[rev-vdW-DF2] C6NH6Br3 (P21/m), S substitutional on Br (site 1 of 3), sublattice concentration 1/6: substitution energy E_sub = 1.29 eV
[GGA-PBEsol] Zr5Pb3Sb (P63/mcm), Mg substitutional on Pb, sublattice concentration 1/12: substitution energy E_sub = 1.40 eV
[r²SCAN] Mg4YCu (Cmmm), Al substituting for Mg (site 6 of 6), 1 in 32: substitution energy E_sub = -0.12 eV
[GGA-PBEsol] In6GaTe4Se3 (Cm), S substitutional on Se (site 3 of 3), sublattice concentration 1/9: substitution energy E_sub = 0.04 eV
[LDA] ScInAlN3 (P3m1), Hg substituting for In (site 1 of 2), 1 in 6 (remark: doubtful: it includes the strain energy of another functional's geometry): substitution energy E_sub = 3.27 eV
[GGA-PBEsol] Mn5NiS8 (I-4m2), Cu substitutional on Mn (4-fold site), sublattice concentration 1/10: substitution energy E_sub = 0.01 eV
[PET-OMAD-S (machine-learned potential)] Sc2AuAg3 (P4mm), Mg substitutional on Sc (next to 9 Ag and 1 Au), sublattice concentration 1/8: substitution energy E_sub = 0.57 eV
[AM05] anti-bixbyite Zn3N2, Li substitutional on Zn, sublattice concentration 1/24 (remark: doubtful: it includes the strain energy of another functional's geometry): substitution energy E_sub = -0.41 eV
[PET-MAD-S 1.6 (machine-learned potential)] RhSn2 (I4/mcm), Nb substitutional on Rh, sublattice concentration 1/8: substitution energy E_sub = 1.34 eV
[LDA] D022 TaAl3 (I4/mmm), In substitutional on Ta, sublattice concentration 1/9 (remark: doubtful: it includes the strain energy of another functional's geometry): substitution energy E_sub = 3.19 eV
[LDA] MgLa2Cu4Si3 (C222), Zn substituting for Si (5-fold site), 1 in 9 (remark: doubtful: it includes the strain energy of another functional's geometry): substitution energy E_sub = 1.01 eV
[GGA-PBEsol] Mn5Si3-type Ti5Si3, Cr substitutional on Ti (15-fold site), sublattice concentration 1/20: substitution energy E_sub = 1.51 eV